DFT results

RhZn5 [P-62m] by DFT-r2SCAN => NN Rh–Zn separation 2.64 Å, shortest Zn–Zn distance 2.65 Å
NaTlUS3 [P2_1/m] by r²SCAN+rVV10 => NN U–S separation 2.62 Å, NN Na–S separation 2.85 Å, NN Tl–S separation 3.01 Å
Tb3Ru2Ge3 [Cmcm] by DFT-r2SCAN => NN Ru–Ge separation 2.44 Å, NN Tb–Ge separation 2.94 Å
SnAs4Se7 [P-3m1] by r²SCAN+rVV10 => NN As–Se separation 2.62 Å, NN Sn–Se separation 2.91 Å
SrMnP [P4/nmm] by r²SCAN+rVV10 => NN Mn–P separation 2.43 Å, NN Sr–P separation 3.17 Å
Y4Mg3Ni [P4/mmm] by DFT-r2SCAN => NN Y–Ni separation 2.98 Å, NN Y–Mg separation 3.28 Å
LiCuP4O12 [Cc] by DFT-r2SCAN => NN P–O separation 1.46 Å, NN Cu–O separation 1.84 Å, NN Li–O separation 1.90 Å
Tl3BiBr6 [P2_1/c] by r²SCAN+rVV10 => NN Bi–Br separation 2.86 Å, NN Tl–Br separation 3.21 Å
HgZr2I4 [C2/m] by r²SCAN+rVV10 => NN Zr–I separation 2.92 Å, NN Hg–I separation 3.73 Å
In6IrCl10 [P-1] by r²SCAN+rVV10 => NN In–Cl separation 2.49 Å, NN In–Ir separation 2.56 Å
Nb2IrAl3 [P63/mmc] by DFT-r2SCAN => NN Ir–Al separation 2.51 Å, shortest Nb–Nb distance 2.83 Å
Ca4Fe3CrO10 [P2_1/c] by r²SCAN+U => NN Fe–O separation 1.85 Å, NN Cr–O separation 1.96 Å, NN Ca–O separation 2.31 Å